Computed values

According to r2SCAN+rVV10, perovskite CaTiO3 with 1 Na for Ca and 1 Nb for Ti in 8 formula units (one quasi-random cell, stress-free) (remark: not checked against measurements; the perovskite cell's tilts and polarity may come from its cation order) has a formation energy relative to 0.875 perovskite CaTiO3 + 0.125 perovskite NaNbO3 of 24.1 meV per formula unit.